With r²SCAN+rVV10, we obtain for Sb_6 on bare Si(100)-p(2×2) featuring buckled surface dimers, no passivation (lowest flat-lying form) a shortest Sb-Sb distance in the cluster of 2.89 Å, a shortest distance to a surface Si atom of 2.60 Å, a Bader net charge on the supported cluster (positive = electron-deficient) of -0.06 e, a cluster net spin magnetic moment from Hirshfeld analysis of 0.0 μ_B and a binding energy of the cluster to the surface, relative to the free cluster in the same frozen geometry (positive if bound) of 12.19 eV.